First-principles data

AlN (P63mc), ordered alloy with Ga on 1 of 4 Al sites, wurtzite structure, neutral Al3GaN4 cell of symmetry P3m1, Ga fills whole (0001) planes, in shear on (10-10) along [-12-10], other stresses relaxed | r2SCAN | energy increase ΔE relative to the unsheared crystal at 21% shear strain: 164.4 meV atom⁻¹ | energy increase ΔE relative to the unsheared crystal at 24.5% shear strain: 211.9 meV atom⁻¹ | energy increase ΔE relative to the unsheared crystal at 26.2% shear strain: 235.7 meV atom⁻¹ | energy increase ΔE relative to the unsheared crystal at 28% shear strain: 259.1 meV atom⁻¹
heavily In-doped 4H-SiC (P6_3mc) with 2.78% substitution on the Si sublattice (1.3×10²¹ cm⁻³), neutral dopants periodically arranged on hexagonal sites (4 C neighbors, symmetry 3m), undoped lattice constants from r2SCAN, SOC omitted | LAK on r2SCAN geometries (remark: not checked against measurements; another form is close in energy, and other methods may prefer it; its carriers are neither clearly free nor bound) | doping-induced shift ΔE of the lowest sublevel of the split CB edge for minority-spin electrons: 0.048 eV | spectral weight, lowest split CBM level (minority spin): 83 % | doping-induced shift of the second-lowest level of the split conduction band edge (minority spin): 0.250 eV | spectral weight of the second-lowest-energy component of the split conduction band minimum in the minority-spin channel: 14 %
zincblende Al0.75Sc0.25N with 4.17% of the cations replaced by Be and 4.17% of the anions by O, fully relaxed, single Al34Sc12Be2N46O2 SQS | LDA (remark: not checked against measurements) | unit-cell parameter a: 4.444 Å
Ge(100)-(2×1):H,OH (one of each per dimer, OH at the same end of every dimer in a row), band of the bend of GeH bonded to three Ge (2 modes per cell) at the reacting site after the step O-H* + MoO2Cl2 → O-MoO2Cl* + HCl, supercell cross-section 1.3 nm² | PBEsol (remark: not checked against measurements; the product may have lower forms; rough, from few k-points) | infrared band strength per cell, summed over the two in-plane axes: 930 km/mol